formula; system; method; remark; result
N substituting for O near the a-HfO2/a-InGa3Zn2O8 interface; at a depth of 2.3 Å in amorphous InGa3Zn2O8 from interface 1, with 2 Ga and 1 In nearest neighbors; HSE06; "one site in one model; a metastable level; the glass itself may hold the carrier; includes a wider rearrangement of the stack; not converged with the cell's size; its depth differs with its charge; this method missed its lab check"; "transition level above valence band of amorphous InGa3Zn2O8 (+4/+3) 2.37 eV; transition level below conduction band of amorphous InGa3Zn2O8 (+4/+3) 0.49 eV; transition level above valence band of amorphous HfO2 (+4/+3) 1.88 eV; transition level below conduction band of amorphous HfO2 (+4/+3) 3.67 eV; transition level above valence band of amorphous InGa3Zn2O8 (+4/0) 2.31 eV"
C substituting for O near the a-Al2O3/a-InGa3Zn2O8 interface; 1.0 Å deep in a-InGa3Zn2O8, measured from interface 1; HSE06; "one site in one model; one charge is only metastable; the glass itself may hold the carrier; this method missed its lab check"; transition level above valence band of amorphous InGa3Zn2O8 (-1/-2) 2.87 eV